Simulation summary

| Compound | Space group | System | Functional | Remark | ²⁷Al quadrupolar coupling constant [MHz] | ∫(ρ↑ − ρ↓) dV over the atom's Voronoi cell [electrons] |
|---|---|---|---|---|---|---|
| alpha-Al2O3 | R-3c | Ge on Al's site next to Zn on Al's site, charge -1, spin 1/2, about C3 symmetry, nucleus: Al with 6 O at 1.83 to 1.99 Å, 2.82 Å from the atom with the most spin, mean of 3 alike | DD-PBE0 on HSE06 geometries | this charge is never the stable one | 3.16 | -0.001 |
| AlN (aluminium nitride) | - | defect pair of substitutional Li on the Al site and substitutional C on the N site, charge 0, spin 1/2, about Cs symmetry, nucleus: Al with 3 N at 1.84 to 2.01 Å, 1 C at 1.90 Å and 2 Al at 2.53 Å, 1.9 Å from the atom with the most spin | r²SCAN on HSE06 geometries | this charge is never the stable one | 17.0 | 0.002 |